Simulation summary

Hf1 Si8 Ti2 Zr1 (space group Cm); DFT-PBEsol; mean nearest-neighbour (NN) distance of hafnium for a coordination number of 10: 2.767 Å; mean nearest-neighbour (NN) distance of zirconium for a coordination number of 10: 2.769 Å